formula  space group  case  method  remark  result
EuSeO3Cl  Pnma, #62  Ga atom occupying a Se lattice site, 1 in 4  r2SCAN  doubtful: the run may have ended in a false, metastable or unconverged electronic or spin state  density of states within about 0.4 eV of the Fermi energy 0.565 states/eV per atom; spin polarization near the Fermi level 91.97 %; highest spin magnetic moment among all atomic sites 6.065 μB
MAX-phase V2GaC  -  Mg atom occupying a vanadium lattice site, 1 in 16  r2SCAN  -  density of states within about 0.4 eV of the Fermi energy 0.537 states/eV per atom
Hf4ZrBN4  I4/m, #87  -  r2SCAN  -  density of states within about 0.4 eV of the Fermi energy 0.234 states/eV per atom; formation energy referenced to the I4/m phases of Hf5BN4 and Zr5BN4 1.251 meV per atom
Y2ZrZn3  P-3m1, #164  neutral Zr-on-Zn antisite defect (8-fold site), 36-atom cell  r2SCAN+SOC  -  density of states within about 0.4 eV of the Fermi energy 0.839 states/eV per atom
SrCaAuSi3  Fmmm, #69  -  SG4  -  density of states within about 0.4 eV of the Fermi energy 0.241 states/eV per atom
Y2Cu4GaAl3  P-4m2, #115  neutral Ga-on-Y antisite defect, 30-atom cell  optPBE-vdW  -  density of states within about 0.4 eV of the Fermi energy 0.448 states/eV per atom
VNi14Ga  P4/mmm, #123  Pd atom occupying a Ni lattice site (site 1 of 5), 1 in 28  r2SCAN+rVV10  doubtful  density of states within about 0.4 eV of the Fermi energy 1.028 states/eV per atom; spin polarization near the Fermi level -61.00 %; net spin magnetic moment per cell 12.3 μB; highest spin magnetic moment among all atomic sites 0.921 μB
ZrP  R3m, #160  -  OFR2  -  density of states within about 0.4 eV of the Fermi energy 0.288 states/eV per atom
FeB-type ZrGe  -  -  PBEsol  -  density of states within about 0.4 eV of the Fermi energy 0.307 states/eV per atom
Cu4Ni2InSn  Imma, #74  -  HSE06  -  density of states within about 0.4 eV of the Fermi energy 0.315 states/eV per atom
Mo3Al2C  P4132, #213  Ge atom occupying a C lattice site, 1 in 4  MS0  -  density of states within about 0.4 eV of the Fermi energy 0.583 states/eV per atom
AuAl  Pnma  Ag substituting for Au, 12.5% Ag  r2SCAN  doubtful: the cells may differ in a second way, such as a distortion that only some of them made, so their differences needn't come from the stated change  density of states within about 0.4 eV of the Fermi energy 0.215 states/eV per atom